First-principles data

ordered Hf₀.₅Zr₀.₅O₂ (space group P1̄), potassium incorporated on the hafnium sublattice, ordered phase of the alloy / r²SCAN / QTAIM charge of the K atom with the defect in the +1 charge state: 0.81 e / QTAIM charge of the K atom with the defect in the -1 charge state: 0.80 e / QTAIM charge of the K atom with the defect in the -3 charge state: 0.79 e